DFT results

When Pt substituting for Au in L10 AuCu (P4/mmm) (1 in 16) is calculated with sX-LDA, the N(E) within ~0.4 eV of E$_F$ is 0.182 states/eV per atom.